* (110) RuFe surface (P4/mmm), 9.1 Å film: LDA (remark: doubtful) density of states within about 0.2 eV of the Fermi level 1.725 states/eV per atom
* GaInNAs (R3m): r2SCAN density of states within about 0.2 eV of the Fermi level 0.075 states/eV per atom
* (10-10) Al5Mo surface (P6322), 4.3 Å film: r2SCAN density of states within about 0.2 eV of the Fermi level 0.609 states/eV per atom
* Zr3CN2 (P-3m1), (10-10) surface, 8.5 Å film: RPBE density of states within about 0.2 eV of the Fermi level 0.319 states/eV per atom
* (010) NiCo2VSi2 surface (P21/m), 7.1 Å film: PBEsol density of states within about 0.2 eV of the Fermi level 0.811 states/eV per atom
* (110) MoAs surface (I41md), 7.1 Å film: PBEsol density of states within about 0.2 eV of the Fermi level 0.971 states/eV per atom
* (001) rock-salt HfN surface, 6.8 Å film: PBEsol density of states within about 0.2 eV of the Fermi level 0.337 states/eV per atom
* (010) FeB-type LaSi surface (Pnma), 5.9 Å film: r2SCAN density of states within about 0.2 eV of the Fermi level 0.957 states/eV per atom